Computed values

reaction Ni(CH2CHCH2)(Cp)* → Ni(Cp)* + CH2CHCH2* on Si-terminated NiSi2(111) precovered with 15.6 Si per nm², slab area 1.15 × 10⁻¹⁴ cm² per cell by rev-vdW-DF2 (remark: this method missed its lab check on clean surfaces' barriers; the surface itself rearranges; the layer rearranges into a lower form than its reference; the barrier may be far too high, as the path may not begin at the reactant's lowest pose; the path may rise further; only an estimate, as no saddle converged) -> activation barrier from the adsorbed reactant 0.67 eV
HfO2 (Pca21), Al on Hf's site next to Ta on Hf's site, charge +1, spin 1/2, about C1 symmetry by HSE (remark: the electron may be partly the host's own) -> net spin on all the Al atoms -0.01 electrons, net spin on all the Hf atoms -0.02 electrons, net spin on all the O atoms 1.03 electrons, net spin on all the Ta atoms 0.00 electrons
alpha-quartz SiO2 (P3221), Hf on Si's site next to interstitial Na, net spin 1 μB at charge 0 and 0 μB at charge -1 by HISS + one-dimensional multiphonon theory with HSE06 coupling (remark: one charge is never the lowest (negative U); a lower electronic state was found; one vibration describes it poorly; such values missed their lab check badly, and real capture can be far faster) -> direct multiphonon capture cross-section at 300 K (electron capture at charge 0) 2.9e-22 cm²
reaction Ni(tmeda)Cl2* → Ni(CH3N(CH2)CH2CH2N(CH3)CH3)Cl2* + H* on Al/Ni-terminated NiAl(110), tmeda: tetramethylethylenediamine by r²SCAN+rVV10//rev-vdW-DF2 (remark: this method puts whole depositions too far uphill; may be bound too weakly, as this method favours another spin) -> reaction energy (each species adsorbed separately) -0.24 eV
amorphous Ga-Zn mixed oxide with a molar Ga-to-Zn ratio of 1:5, O atom (bonded to 4 Zn; 3.51 Å from the defect) at an O vacancy (charge 0; the missing O was bonded to 4 Zn; nearest metals Zn at 1.5 Å, Zn at 1.5 Å, Zn at 1.9 Å, Zn at 2.4 Å and Zn at 3.4 Å) by HSE06 on r²SCAN geometries (remark: such values missed their lab check; a learned potential made the glass) -> quadrupole coupling C_Q of ¹⁷O 3.23 MHz
wurtzite AlN (P63mc), Sb(N) defect, charge +2, spin 1, about Cs symmetry, nucleus: Al with 4 N at 1.84 to 1.95 Å and 1 Al at 2.58 Å, 4.68 Å from the atom with the most spin, mean of 2 alike by r²SCAN on HSE06 geometries (remark: the isotropic part lacks core polarization) -> isotropic ²⁷Al hyperfine coupling a 6.64 MHz, axial ²⁷Al hyperfine coupling b (A∥ = a + 2b) 1.33 MHz
atomic N adsorbed on GaAs(100)-(2×2), ending in As dimers with one H each, adsorbate loading of 0.78 per nm² by rev-vdW-DF2//r²SCAN+rVV10 (remark: not checked against measurements; at best metastable, as a reacted form is lower in r2SCAN+rVV10; a bond of the surface opens) -> adsorption energy (negative if bound) -4.06 eV, adsorption energy (against half a free N2 molecule) 1.09 eV
NbN (P-6m2), Be diffusion via vacancies, N sublattice, paired with V_N, rich limits at the elemental references or the onset of spontaneous vacancy formation, other compounds not considered by RPBE on r²SCAN geometries (remark: the same calculation in r2SCAN missed its lab check; diffusion in real samples may be far faster) -> activation energy of diffusion with equilibrium vacancies (Nb-rich) 4.31 eV, activation energy of diffusion with equilibrium vacancies (N-rich) 6.22 eV
gaseous SnCl3(OSiMe3), name: trichloro(trimethylsiloxo)tin by binary-encounter-Bethe (BEB) theory on Hartree-Fock orbitals with an ωB97M-V threshold (remark: this method missed its lab check) -> peak total electron-impact ionization cross section 24.4 Å²
Si (Fd-3m), argon interstitial at the 30° Shockley partial, Burgers vector 1/6⟨112⟩, line along ⟨110⟩, glide plane (111), core structure: glide set, with its core atoms paired along the line, one defect per 15.4 Å of line by r²SCAN -> distance from Ar to its nearest atom (in the bulk, charge 0) 2.55 Å, Löwdin charge of Ar (in the bulk, charge 0) 0.30 e, relaxation volume (in the bulk, charge 0) 25.0 Å³
(0001) surface of β-Si3N4 covered with NH2 (6.0 nm⁻²) and NH (6.0 nm⁻²), reaction N-H* + Si(OMe)4 → N-Si(OMe)3* + MeOH (first ligand exchange), simulation box cross-sectional area: 1.50 nm2 by HSE06-D3(BJ)//r²SCAN+rVV10 with a CCSD(T) cluster correction (remark: not checked against measurements) -> adsorption energy before reaction (negative if bound) -0.70 eV, reaction energy (from the separated reactants to the separated products) -0.16 eV, reaction energy (from the separated reactants to the adsorbed products, before desorption) -0.31 eV, desorption energy of the gaseous product 0.15 eV
amorphous In-Ga mixed oxide with a molar In-to-Ga ratio of 2:1, In atom (bonded to 6 O; 2.63 Å from the defect) at interstitial H (charge -1; as a hydroxyl; nearest metals In at 2.6 Å, In at 2.6 Å, In at 2.8 Å, In at 2.9 Å and In at 3.3 Å) by LAK on r²SCAN geometries (remark: such values missed their lab check, which had only other elements; a learned potential made the glass; metals trap two of the electrons, and in HSE06 such forms are almost never as stable as charge +1) -> quadrupole coupling C_Q of ¹¹⁵In 232 MHz